Calculated properties

Formula; Symmetry; Case; Method; Remark; Result
surface reaction cyclo[C(CHCH₃)CHCHCHCH](ads) → cyclo[C(CHCH₂)CHCHCHCH](ads) + H(ads) on Rh(211); -; -; harmonic transition-state theory on optB88-vdW//rev-vdW-DF2; the same calculation in rev-vdW-DF2 missed its lab check on barriers; "log10(k1/s⁻¹), forward step, T = 200 °C 8.6; log10(k1/s⁻¹), forward step, T = 300 °C 9.3; log10(k1/s⁻¹), forward step, T = 400 °C 9.8; log10 of the backward rate constant in site⁻¹ s⁻¹ at 300 °C and unit coverages 6.0; common logarithm of the reaction probability per molecule striking the surface from the gas at 300 °C 0.0"
InGaZnO₄ with an amorphous structure; -; nearest metal to an H on metal at an O vacancy holding two H (charge +2); LAK ΔSCF on r2SCAN geometries; "not checked against measurements; a learned potential made the glass; some sites aren't minima in HSE06"; 1-standard-deviation spread of the In 3d XPS chemical shift over the 4 sites at which that atom is indium 0.25 eV
HfSb₂; #129; r2SCAN structure; r2SCAN+SOC + Boltzmann transport with a constant mean free path; "the same calculation in r2SCAN missed its lab check; may not be converged; so anisotropic that a polycrystal's value can lie far from the mean"; "ordinary Hall coefficient R0 at 295 K in a weak field parallel to a (negative for electron-like carriers) -3.08 ×10⁻¹⁰ m³/C; low-field ordinary Hall coeff. (295 K, B ∥ c, n-type negative) 1.69 ×10⁻¹⁰ m³/C; direction-averaged ordinary low-field Hall coefficient RH at 295 K (negative for electrons) -1.49 ×10⁻¹⁰ m³/C"
the reaction BF* + H* → HF* + B* on Ir(211); -; -; harmonic transition-state theory on RPBE//rev-vdW-DF2; -; "log10(kf/s⁻¹) at 200 °C, per site at unit coverages -7.6; log10(kf/s⁻¹) at 300 °C, per site at unit coverages -3.9; log10(kf/s⁻¹) at 400 °C, per site at unit coverages -1.3; log10 of the backward rate constant in site⁻¹ s⁻¹ at 300 °C and unit coverages 10.3"
neutral O atom interacting with a neutral Sr atom in vacuum; -; lowest electronic state found, head-on collision, by centre-of-mass energy; scalar-relativistic Hartree-Fock; not checked against measurements; "r_min at 3 eV 1.491 angstrom; r_min at 10 eV 1.295 angstrom; r_min at 30 eV 1.081 angstrom; r_min at 100 eV 0.851 angstrom; r_min at 300 eV 0.646 angstrom; r_min at 1000 eV 0.4282 angstrom"
splitting of a free MoH₂Cl molecule into neutral MoH₂ and Cl fragments; -; -; CCSD(T)//ωB97X-D3(BJ); not checked against measurements; bond dissociation energy at 0 K 3.91 eV
a shorted capacitor of polar (Pca21) Hf0.5Zr0.5O2 (001) between Ti-ended TiN(111) electrodes; -; 8 cation planes thick, ordered alloy, rock-salt TiN strained to fit the film, abrupt single-domain model, polarization counted from cubic fluorite, with 1/6 O added for each outermost cation at its top interface, polarized away from the top interface; PBEsol on r2SCAN+rVV10 geometries; "not checked against measurements; the film became distorted at an interface"; out-of-plane electric field E_film (negative if opposed to the polarization P) -1.1 MV/cm
Ru; P63/mmc; step along [-12-10] on the (10-10) surface, unreconstructed, terrace ending in a close pair of planes, one layer high, from the vicinal (30-31) surface with terraces 12.7 Å wide, lowest-energy edge termination in PBEsol, whose least coordinated atom is Ru with 8 neighbours, mean over the Ru atoms with 8 neighbours within 3.15 Å; PBEsol; -; "outward relaxation perpendicular to the vicinal surface relative to the bulk-terminated position -0.12 angstrom; average change from bulk in the lengths of bonds to neighboring atoms -1.5 %; centre of the occupied d band (εd − EF) -2.66 eV"
OH-covered Cu₂O(100) (5.6 bridging OH per nm²), a model for native Cu oxide; -; WCl5 adsorbed, 1.43 nm² cell, gas at 10 Pa; transition-state theory on optB88-vdW//r2SCAN+rVV10; "not checked against measurements; a lower, reacted state exists; an electron probably moves on adsorption; includes a rearrangement of the surface"; log10 of the equilibrium fractional coverage by the intact molecule at 250 °C, ignoring reactions 0.0
the reaction cyclo[CH(CH3)CH2CH2CH2CH2CH2]* → cyclo[C(CH3)CH2CH2CH2CH2CH2]* + H* on Mo(110); -; -; harmonic transition-state theory on r2SCAN+rVV10//rev-vdW-DF2; the same calculation in rev-vdW-DF2 missed its lab check on barriers; "log10(k1/s⁻¹), forward step, T = 200 °C 4.1; log10(k1/s⁻¹), forward step, T = 300 °C 5.5; log10(k1/s⁻¹), forward step, T = 400 °C 6.6; log10 of the backward rate constant in site⁻¹ s⁻¹ at 300 °C and unit coverages 3.5; common logarithm of the reaction probability per molecule striking the surface from the gas at 300 °C -3.0"
(2×1) phase of H-capped Si(001); -; reaction GeCl2(g) + H* → GeHCl2* (insertion in a surface bond) at a surface Si atom, 2.36 nm² cell; HSE06-D3(BJ)//r2SCAN+rVV10; not checked against measurements; "transition-state energy above the adsorbed reactants 1.17 eV; transition-state energy relative to the separated reactants 0.43 eV; reverse barrier 1.60 eV; effective barrier (largest climb from any state to a later one along the reaction path) 1.17 eV"
gas-phase reaction [YCl3]2 → 2 YCl3; -; -; a collision-limit estimate on PBE0-D3(BJ); not checked against measurements; "upper-limit estimate of log10(k∞ / s⁻¹) at T = 200 °C -4.4; upper-limit estimate of log10(k∞ / s⁻¹) at T = 300 °C -0.4; upper-limit estimate of log10(k∞ / s⁻¹) at T = 400 °C 2.4"
quartz (SiO₂); #154; substitutional Ir impurity at the Si site, charge 0, spin 3/2, about C1 symmetry, nucleus: Si with 4 O at 1.61 to 1.62 Å, 3.19 Å from the atom with the most spin; DD-PBE0 on HSE06 geometries; the isotropic part lacks core polarization; "A_iso(²⁹Si) -2.10 MHz; anisotropic HF interaction constant b for ²⁹Si (defined by A∥ = a + 2b) -0.73 MHz"
bare TiN(100) substrate compared with an amorphous Si₃N₄ substrate exposing 4.3 NH₂ and 4.3 NH sites per nm²; -; "initial uptake of tricarbonyl(2,3-dimethylbutadiene)ruthenium after the inhibitor bis(dimethylamino)dimethylsilane (100 Pa; a full layer wherever it stays), precursor at 10 Pa"; transition-state theory on optB88-vdW//r2SCAN+rVV10 (no better than guessing on published processes); "r2SCAN+rVV10 missed its lab check on sticking probabilities; first steps on ideal surfaces, not a film's selectivity; one patch of a glass that a learned potential made; the slab has a lower form; this approach missed its lab check on selectivity; uptake on TiN(100) is rough"; "lg of the uptake rate on TiN(100) relative to that on Si₃N₄, at 150 °C -5.5; lg of the uptake rate on TiN(100) relative to that on Si₃N₄, at 250 °C -5.0; lg of the uptake rate on TiN(100) relative to that on Si₃N₄, at 350 °C 10.6"
gaseous CHI3; -; name: triiodomethane; ωB97M-V//ωB97X-D3(BJ); -; "weight of I-centered 5p orbitals in the vertical-ionization hole orbital 100 %; rms radius of the hole orbital for vertical ionization 2.5 angstrom"
β-Si3N4(0001) with 6.0 NH2 and 6.0 NH per nm²; -; "C atom (in C5HF6O2, which has no bond to the surface; bonded to H and 2 C) of reacted hexafluoroacetylacetone (enol) (split into C5HF6O2 (with no bond to the surface) and H (on N)), coverage 0.67 per nm²"; PBEsol ΔSCF on r2SCAN+rVV10 geometries; "not checked against measurements; other products may be lower"; C 1s core-level shift relative to C bonded to H and 2 C in gas-phase Hhfac -3.52 eV